Calculations on PbMgSn2Cl8 [P2/m] with r2SCAN+rVV10 yield an electric field gradient V_zz at Sn of -1.37 ×10²¹ V/m² and an EFG asymmetry parameter η at the Sn site of 0.96.
Calculations on Y2Mn3RuSi4 [P-4m2] with DFT (r2SCAN) yield a shear modulus G of 81.0 GPa, an elastic modulus (E) of 197 GPa, a Poisson's coefficient ν of 0.22, a crystal density of 5.58 g/cc, a bulk modulus of elasticity of 116 GPa and an A_U of 0.06.
Calculations on PtAgO2 [P2/m, No. 10] with DFT (r2SCAN) yield an elastic constant C44 of 42.5 GPa, an elastic constant C55 of 37.3 GPa, an elastic constant C66 of 21.3 GPa, an elastic constant C15 of 4.9 GPa, an elastic constant C25 of 5.5 GPa and an elastic constant C35 of -14.2 GPa.
With r2SCAN+rVV10, we obtain for RbCs3OCl2 [Immm, No. 71] a convex hull distance ΔE_hull of 58 meV atom⁻¹, a cohesion energy of 3.02 eV per atom and a crystal density of 3.63 g/cc.